Crystal & Space group & Theory & Remark & Energy relative to the composition-weighted average of ScAgZrS$_4$ and ScAgHfS$_4$ in their Imma forms [meV/atom] \\
\hline
Ag2 Hf1 S8 Sc2 Zr1 & C2/m & SCAN & doubtful: it includes the strain energy of another functional's geometry & 0.009 \\